Calculated properties

Q: What does r2SCAN+rVV10 give for a surface Ti atom (bonded to 8 Si, and to O of the adsorbate; level with the adsorbate-free surface's top heavy atom; one of 2 alike) beside intact adsorbed CF3COOH on clean C54-TiSi₂(001) (coverage 0.64 × 10¹⁴ cm⁻²) (remark: the thin slab distorts; the surface is metastable, as it has a lower form)?
A: The shortest bond length Ti-Si is 2.56 Å, the longest bond length Ti-Si is 2.91 Å and the bond length Ti-O (to the adsorbate) is 2.32 Å.